P substituting for Ru at the Σ3 (111)[1-10] symmetric tilt grain boundary in CsCl-type RuAl, most stable site, one solute atom per 0.62 nm² by r²SCAN -> shortest P-Ru distance from the solute 2.29 Å, shortest P-Al distance from the solute 2.50 Å, Bader charge of the P solute -1.15 e, Voronoi volume of the P solute 13.3 Å³
P at the Σ13 (314̄0)[0001] STGB in hcp Ru, preferred segregation site, areal solute density 1/0.83 nm⁻² by r²SCAN -> shortest P-Ru distance from the solute 2.34 Å, Bader charge of the P solute -0.34 e, Voronoi volume of the P solute 12.9 Å³